r²SCAN+D3(BJ) run on anorpiment (As2S3) in P-1, Sb substituting for As (site 1 of 4), 1 in 16 finished: length of lattice vector a = 5.782 Å, unit-cell parameter b = 8.827 Å, c = 10.26 Å, average of the 3 shortest interatomic distances from the doping site = 2.467 Å, volume change per atom = 0.733 %
r²SCAN run on rhombohedral Li3TaSSe3 in R3m finished: length of lattice vector a = 8.672 Å, c = 11.06 Å
r²SCAN run on triclinic ZrCu2Zn10 in P-1 finished: length of lattice vector a = 4.970 Å, unit-cell parameter b = 6.557 Å, c = 6.570 Å
r²SCAN run on alpha-Si3N4, Si-site Cd (Cd_Si) (site 2 of 2), substitution level 1/12 finished: length of lattice vector a = 7.977 Å, c = 5.636 Å, average of the 4 shortest interatomic distances from the doping site = 2.090 Å, volume change per atom = 5.351 %
r²SCAN run on Co4Al5Si in P-1 finished: length of lattice vector a = 3.965 Å, unit-cell parameter b = 5.465 Å, c = 6.318 Å
r²SCAN run on trigonal ordered In0.375Ga0.125Al0.5P in P3m1, Al-site B (B_Al) (site 2 of 4), substitution level 1/12 finished: length of lattice vector a = 3.943 Å, c = 26.08 Å, average of the 4 shortest interatomic distances from the doping site = 2.104 Å, volume change per atom = -1.940 %
r²SCAN run on hexagonal SrCu3Ge2 in P63/mmc, Cu-site Ni (Ni_Cu) (7-fold site), substitution level 1/18 finished: length of lattice vector a = 4.110 Å, c = 14.47 Å, average of the 7 shortest interatomic distances from the doping site = 2.443 Å, volume change per atom = -0.371 %
r²SCAN+D3(BJ) run on trigonal HfZrTaSe6 in P3m1, Ta-site Bi (Bi_Ta), substitution level 1/4 finished: length of lattice vector a = 3.747 Å, c = 18.48 Å, average of the 6 shortest interatomic distances from the doping site = 2.813 Å, volume change per atom = 3.315 %
r²SCAN run on cubic Lu3TlC in Pm-3m, C-site Si (Si_C), substitution level 1/8 finished: length of lattice vector a = 4.805 Å, average of the 6 shortest interatomic distances from the doping site = 2.551 Å, volume change per atom = 3.520 %